First-principles data

| Compound | Space group | Case | Functional | Result |
|---|---|---|---|---|
| BiBa4I5 (100) surface | Immm | 10.3-Å-thick slab | HSE12s | ionization energy 3.5 eV |
| Al4Cu2Ti3 (110) surface | C2/m | 11.2-Å-thick slab | r2SCAN | surface energy 2.1 J/m2 |